Computed values

Crystal; Symmetry; Method; Remark; Alloy formation enthalpy from the I4/mmm parent compounds CaAg2Si2 and CaAg2Sn2 [meV per atom]
Ag6 Ca3 Si2 Sn4; C2/m, no. 12; vdW-DF; doubtful: it includes the strain energy of another functional's geometry; 19.55